compound, symmetry, system, theory, result
Ru2Si, Fm-3m, -, r2SCAN+rVV10, atomic volume 14.5 Å³ per atom
In2S3, R-3c, P = 4 GPa, PBEsol, min. optical phonon freq. at Γ (imag. as negative) 61.88 cm⁻¹
RaBe2As2, I4/mmm, -, HSE06, highest zone-center phonon frequency of the computed cell 520.0 cm⁻¹
GeNb3C3Sn, Pmm2, -, rVV10, incompressibility 120 GPa